Formula; Symmetry; Case; Method; Remark; Result
platinum cobalt oxide; No. 166; delafossite structure, in shear on (0001) along [0-110], other stresses relaxed; DFT (r2SCAN); "this method missed its lab check; run without spin, though a magnetic state lies lower at the highest stress"; "ideal shear strength (first maximum of the true stress) 35.5 GPa; ratio of ideal shear strength to shear modulus 0.416"
hafnium nitride; No. 225; pure shear stress on the (111) plane in the [11-2] direction; DFT (PBEsol); "the same calculation in r2SCAN missed its lab check; in r2SCAN an instability sets in before the peak"; ideal shear strength (first maximum of the true stress) 45.3 GPa
InSb; F-43m; in shear on (111) along [11-2], other stresses relaxed; RPBE; the same calculation in r2SCAN missed its lab check; ideal shear strength (first maximum of the true stress) 2.46 GPa
cadmium sulphide; No. 186; hexagonal wurtzite, shear plane (10-10), shear direction [-12-10], cell otherwise free to deform; DFT (r2SCAN); this method missed its lab check; "ideal shear strength (first maximum of the true stress) 2.64 GPa; ratio of ideal shear strength to shear modulus 0.161"
ScN; Fm-3m; in shear on (111) along [11-2], other stresses relaxed; DFT (PBEsol); "the same calculation in r2SCAN missed its lab check; in r2SCAN an instability sets in before the peak"; ideal shear strength (first maximum of the true stress) 43.3 GPa
tungsten diselenide; No. 194; 2H, (0001)[1-100] shear, all other stress components relaxed; r2SCAN+rVV10; this method missed its lab check; "ideal shear strength (first maximum of the true stress) 0.58 GPa; ratio of ideal shear strength to shear modulus 0.036"
cobalt; No. 194; pure shear stress on the (11-22) plane in the [-1-123] direction; DFT (PBEsol); "this method missed its lab check; the functionals may not fail in the same way"; "ideal shear strength (first maximum of the true stress) 12.7 GPa; ratio of ideal shear strength to shear modulus 0.089"
germanium; No. 227; ordered alloy with Se on 1 of 16 Ge sites, F-43m Ge15Se cell, zero net charge, (111)[11-2] shear deformation with all other strains free to relax; DFT (r2SCAN); "not checked against measurements; earlier instabilities weren't tested; the crystal gives way abruptly"; "ideal shear strength (first maximum of the true stress) 4.69 GPa; shear strain (engineering) at peak stress 35.9 %"
Ni; Fm-3m; in shear on (110) along [001], other stresses relaxed; DFT (PBEsol); "this method missed its lab check; in PBEsol an instability sets in before the peak"; "ideal shear strength (first maximum of the true stress) 31.0 GPa; ratio of ideal shear strength to shear modulus 0.206"
Ni2Si; Pnma; Co2Si-type structure, axes b < a < c, in shear on (101) along [010], other stresses relaxed; DFT (PBEsol); the same calculation in r2SCAN missed its lab check; ideal shear strength (first maximum of the true stress) 8.47 GPa
zirconium disulfide; No. 164; 1T, (0001)[1-100] shear, other stresses relaxed; r2SCAN+rVV10; "this method missed its lab check; the indices depend on the axes' setting, which may be turned 180° about c from the usual one"; "ideal shear strength (first maximum of the true stress) 0.44 GPa; ratio of ideal shear strength to shear modulus 0.044"
TaSi2; P6222; C40 structure, in shear on (0001) along [01-10], other stresses relaxed; DFT (r2SCAN); this method missed its lab check; "ideal shear strength (first maximum of the true stress) 21.9 GPa; ratio of ideal shear strength to shear modulus 0.146"
AlTi2C; No. 194; MAX phase, (0001)[2-1-10] shear, other stresses relaxed; DFT (PBEsol); the same calculation in r2SCAN missed its lab check; ideal shear strength (first maximum of the true stress) 10.8 GPa
pentatitanium trisilicide; No. 193; Mn5Si3 prototype, fully relaxed shear in the (01-10)[2-1-10] slip system; DFT (r2SCAN); "this method missed its lab check; run without spin, though a magnetic state lies lower at the highest stress"; "ideal shear strength (first maximum of the true stress) 22.0 GPa; ratio of ideal shear strength to shear modulus 0.241"
zirconium dioxide; No. 29; polar orthorhombic structure with a > c > b, (001) plane sheared in the [010] direction, all other stresses relaxed to zero; DFT (PBEsol); the same calculation in r2SCAN missed its lab check; ideal shear strength (first maximum of the true stress) 7.09 GPa